Sr2Zn3As2O2 (space group I4/mmm) by r2SCAN meta-GGA → mean Bader basin volume (Sr) 17.2 Å³, mean Bader basin volume (Zn) 13.1 Å³, mean Bader basin volume (As) 28.7 Å³, mean Bader basin volume (O) 13.5 Å³
Au2GaBi2 (space group C2/m, #12) by r2SCAN meta-GGA → mean Bader basin volume (Au) 23.7 Å³, mean Bader basin volume (Ga) 15.3 Å³, mean Bader basin volume (Bi) 27.9 Å³
BaSn2F11 (space group Cmmm, #65) by r2SCAN meta-GGA → mean Bader basin volume (Ba) 24.8 Å³, mean Bader basin volume (Sn) 9.4 Å³, mean Bader basin volume (F) 16.5 Å³
Mg3AuSn (space group Pmma, #51) by r2SCAN meta-GGA → mean Bader basin volume (Mg) 7.7 Å³, mean Bader basin volume (Au) 41.3 Å³, mean Bader basin volume (Sn) 43.6 Å³
MgZrCoRh (space group F-43m, #216) by r2SCAN meta-GGA → mean Bader basin volume (Mg) 5.3 Å³, mean Bader basin volume (Zr) 13.7 Å³, mean Bader basin volume (Co) 18.6 Å³, mean Bader basin volume (Rh) 25.1 Å³
Ni2FeGa (space group P4/mmm) by r2SCAN meta-GGA → mean Bader basin volume (Ni) 12.0 Å³, mean Bader basin volume (Fe) 10.8 Å³, mean Bader basin volume (Ga) 11.9 Å³
CaY2Mg (space group P4mm) by r2SCAN meta-GGA → mean Bader basin volume (Ca) 19.5 Å³, mean Bader basin volume (Y) 34.7 Å³, mean Bader basin volume (Mg) 38.9 Å³
AgGaSiSe4 (space group I-4, #82) by r²SCAN+rVV10 → mean Bader basin volume (Ag) 22.4 Å³, mean Bader basin volume (Ga) 14.6 Å³, mean Bader basin volume (Si) 8.7 Å³, mean Bader basin volume (Se) 30.9 Å³
NaTl-type LiZn by r2SCAN meta-GGA → mean Bader basin volume (Li) 3.6 Å³, mean Bader basin volume (Zn) 24.7 Å³
Rb4Au2BiP (space group Amm2, #38) by r²SCAN+rVV10 → mean Bader basin volume (Rb) 30.3 Å³, mean Bader basin volume (Au) 34.8 Å³, mean Bader basin volume (Bi) 48.9 Å³, mean Bader basin volume (P) 36.6 Å³
Ir2(SO4)3 (space group R-3, #148) by r2SCAN meta-GGA → mean Bader basin volume (Ir) 13.6 Å³, mean Bader basin volume (S) 3.5 Å³, mean Bader basin volume (O) 14.0 Å³
Ba6Rh2PtAu (space group R3, #146) by r2SCAN meta-GGA → mean Bader basin volume (Ba) 34.7 Å³, mean Bader basin volume (Rh) 43.8 Å³, mean Bader basin volume (Pt) 43.9 Å³, mean Bader basin volume (Au) 46.9 Å³